compound & case & theory & remark & energy of the interstitial N above the most stable state of N there [eV] \\
\hline
N diffusion along the coincidence interface of Cu(111) with Ta-terminated trigonal Ta2N(0001) & 13:9 supercell match, relative rotation 13.9°, with the strain (-1.2% and -1.2%) applied to Ta2N & RPBE & the same calculation in r2SCAN missed its lab check; an idealized interface; some host atoms leave their sites in the lowest form & 0.00 \\